DFT results

A (001)-oriented surface of monoclinic Mg₄Ag₂In₅ (P2/m, No. 10) (In-terminated, with MgIn beneath) was studied in DFT-r2SCAN, where its electron work function equals 4.1 eV.

The (01-12) surface of Sr2CaAg2Al7 (R-3m) (ending in AgAl2 over Sr) was studied in DFT-r2SCAN, where its electron work function equals 3.2 eV.

Within DFT-r2SCAN, a (111)-oriented surface of C15b CaMgNi₄ (Ca-terminated, with 3 Ni beneath) is found to have an electron work function of 2.2 eV.

A (001)-oriented surface of monoclinic Ba₈NiPdAu₂ (P2/m, No. 10) (terminated by a half layer of Ba, with 2 Ba and NiPd beneath) was studied in DFT-r2SCAN, where its electron work function equals 2.3 eV.

Within DFT-r2SCAN, the (111) surface of spinel Sn3N4 (Fd-3m) (ending in half a plane of Sn over Sn and 3 N) is found to have an electron work function of 5.4 eV.

A (103)-oriented surface of tetragonal SrAu₄Al₈Si (P4mm, No. 99) (Al-terminated, with Al and Au beneath) was studied in DFT-r2SCAN, where its electron work function equals 3.9 eV.

Within DFT-r2SCAN, a (100)-oriented surface of tetragonal Sc₅Ir₄Si₁₀ (P4/mbm, No. 127) (Sc-terminated, with Si beneath) is found to have an electron work function of 3.8 eV.

A (110)-oriented surface of C15 GdMg₂ (GdMg-terminated, with Mg beneath) was studied in DFT-r2SCAN, where its electron work function equals 3.3 eV.

The (10-14) surface of BiInTe2 (R-3m) (ending in BiInTe2 over BiInTe2) was studied in r2SCAN+rVV10, where its electron work function equals 4.0 eV.

A (110)-oriented surface of orthorhombic NiPdSi₂ (Pmc2₁, No. 26) (Si-terminated, with Si and NiPd beneath) was studied in DFT-r2SCAN, where its electron work function equals 4.8 eV.

A (101̄1)-oriented surface of Chevrel phase YbMo₆Se₈ (terminated by a half layer of Yb, with Se beneath) was studied in DFT-r2SCAN, where its electron work function equals 4.8 eV.

Within DFT-r2SCAN, the (001) surface of Cu2GaAl3 (P-4m2) (ending in half a plane of Cu over GaAl) is found to have an electron work function of 4.3 eV.

A (101̄1)-oriented surface of hexagonal titanium monoarsenide (TiAs) (P6₃/mmc, No. 194) (terminated by a half layer of As, with As and Ti beneath) was studied in DFT-r2SCAN, where its electron work function equals 4.6 eV.

A (103)-oriented surface of tetragonal Ba₂TaO₄ (I4/mmm, No. 139) (terminated by a half layer of O, with O and Ba beneath) was studied in DFT-r2SCAN, where its electron work function equals 2.9 eV.

Within DFT-r2SCAN, the (111) surface of Mg4Ir7As6 (Im-3m) (ending in Ir over 3 As) is found to have an electron work function of 4.4 eV.

Within DFT-r2SCAN, the (110) surface of rock-salt SnP (Fm-3m) (ending in SnP over SnP) is found to have an electron work function of 4.7 eV.

A (100)-oriented surface of cubic La₃Ga (Pm3̄m, No. 221) (LaGa-terminated, with 2 La beneath) was studied in DFT-r2SCAN, where its electron work function equals 2.4 eV.

A (100)-oriented surface of tetragonal Zr₂Ti₂GeSi (P4mm, No. 99) (ZrTiGe-terminated, with ZrTiSi beneath) was studied in DFT-r2SCAN, where its electron work function equals 3.9 eV.

Within DFT-r2SCAN, a (001)-oriented surface of orthorhombic Pr₂Tl (Pmmn, No. 59) (terminated by a half layer of Pr, with PrTl beneath) is found to have an electron work function of 3.0 eV.

A (110)-oriented surface of tetragonal ScZrAl₂ (P4/mmm, No. 123) (ScZrAl₂-terminated, with ScZrAl₂ beneath) was studied in DFT-r2SCAN, where its electron work function equals 3.7 eV.

Within DFT-r2SCAN, a (101̄1)-oriented surface of rhombohedral VFe₄AlSi₂ (R3̄m, No. 166) (Fe-terminated, with Si, Fe and V beneath) is found to have an electron work function of 4.3 eV.

Within DFT-r2SCAN, a (201)-oriented surface of orthorhombic Sc₄As₃Se (Cmmm, No. 65) (Sc₄As₃Se-terminated, with Sc₄As₃Se beneath) is found to have an electron work function of 3.7 eV.

Within r2SCAN+rVV10, a (401)-oriented surface of monoclinic Ge₂AsS₂ (C2/m, No. 12) (S-terminated, with Ge, S, As, Ge, S and Ge beneath) is found to have an electron work function of 4.6 eV.

A (010)-oriented surface of orthorhombic CaGa (Cmcm, No. 63) (Ca-terminated, with Ga beneath) was studied in DFT-r2SCAN, where its electron work function equals 2.7 eV.